Calculated properties

Formula, Space group, System, Theory, E_surf [J/m^2]
Pd₂LaSb₂, #129, "(100) slab, 4.6 Å thick film", r2SCAN, 0.70
ThHfSi₂O₈, #119, "(100) slab, 3.4 Å thick film", r2SCAN+rVV10, 1.17